Calculated properties

ordered Cs0.5Rb0.5LaO2(11-20) surface [P-6m2], slab thickness = 5.6 Å by HSE => calculated lowest direct bandgap 2.242 eV
HgZnO2 [I-42d], (110) surface, 3.5 Å film by HSE => calculated lowest direct bandgap 3.413 eV
Mg2SrO3(010) surface [Immm], slab thickness = 6.2 Å by HISS+SOC => calculated lowest direct bandgap 4.047 eV
MgTe(010) surface [Pmmn], slab thickness = 7.0 Å by HSE => calculated lowest direct bandgap 3.012 eV; vs lab value: bulk MgTe (zincblende, F-43m): band gap 3.4 eV (direct, low temperature)